Computed values

Calculations on Mn5PdPt6 in Immm with r2SCAN yield a worst-axis ρ$_{0λ}$ of 31.8 ×10⁻¹⁶ Ω m². Calculations on BiBa$_4$As$_2$ in I$\bar{4}$2d, no. 122 with r2SCAN+rVV10 yield a worst-axis ρ$_{0λ}$ of 49.9 ×10⁻¹⁶ Ω m². With r2SCAN, we obtain for Zr$_2$InBa$_3$O$_9$ in P$\bar{3}$m1, no. 164 a worst-axis ρ$_{0λ}$ of 42.8 ×10⁻¹⁶ Ω m² and a degree of transport spin polarisation of -99 %. Calculations on Y6C2PTe3 in C2/m with r2SCAN yield a worst-axis ρ$_{0λ}$ of 64.9 ×10⁻¹⁶ Ω m². Calculations on In$_7$SrK$_2$ in Cmcm, no. 63 with r2SCAN yield a worst-axis ρ$_{0λ}$ of 51.4 ×10⁻¹⁶ Ω m². Calculations on RhNiCo$_4$ in P$\bar{1}$, no. 2 with r2SCAN yield a worst-axis ρ$_{0λ}$ of 10.2 ×10⁻¹⁶ Ω m² and a degree of transport spin polarisation of 49 %. Calculations on Ni$_9$Fe$_2$Nb in P4/mmm, no. 123 with r2SCAN yield a worst-axis ρ$_{0λ}$ of 168 ×10⁻¹⁶ Ω m². With r2SCAN, we obtain for AlNi$_4$La$_2$Ge$_3$ in P$\bar{4}$m2, no. 115 a worst-axis ρ$_{0λ}$ of 32.1 ×10⁻¹⁶ Ω m².